Calculated properties

cubic SrTiO3 (space group Pm-3m), Ni substituting for Ti, 1 in 8 by RPBE (remark: doubtful: it includes the strain energy of another functional's geometry) → substitution energy 8.34 eV
Zr3Ta2C5 (space group C2/m, #12), Na_Zr (site 2 of 2), 1/9 substitution by r2SCAN+SOC (remark: doubtful: it includes the strain energy of another functional's geometry) → substitution energy 4.49 eV
corderoite (Hg3S2Cl2) (space group I2_13, #199), Se_S, 1/8 substitution by PET-OMat-S (machine-learned potential) → substitution energy -0.13 eV
ZrOsP (space group P31m, #157), Se_P (next to 6 Os and 3 Zr), 1/9 substitution by LAK (remark: doubtful: it includes the strain energy of another functional's geometry) → substitution energy 2.01 eV
RbMo3Te3 (space group P6_3/m, #176), La_Rb, 1/4 substitution by PET-OMat-S (machine-learned potential) → substitution energy 0.10 eV
RhTe2 (space group Pa-3), As substituting for Te, 1 in 16 by r2SCAN meta-GGA → substitution energy -0.10 eV
Ge2SiN4 (space group I-42d, #122), Ga_Ge, 1/8 substitution by DFT-LDA (remark: doubtful: it includes the strain energy of another functional's geometry) → substitution energy 0.87 eV
InSb, Cd_In, 1/16 substitution by GGA-PBEsol (remark: doubtful) → substitution energy 0.36 eV
ordered Sc0.6In0.4N (space group C2/m, #12), Zn_In, 1/6 substitution by WC (remark: doubtful: it includes the strain energy of another functional's geometry) → substitution energy 0.57 eV
Cs2GeCS (space group P-6m2), Sb substituting for Ge, 1 in 7 by PBE+D3 (remark: doubtful: it includes the strain energy of another functional's geometry) → substitution energy -0.22 eV
Th2N2BrCl (space group P2_1/m, #11), S_Br, 1/4 substitution by GGA-PBEsol → substitution energy 1.95 eV
HfZrS2Se2 (space group P-3m1, #164), Cl_Se, 1/8 substitution by r2SCAN+D3(BJ) → substitution energy -0.40 eV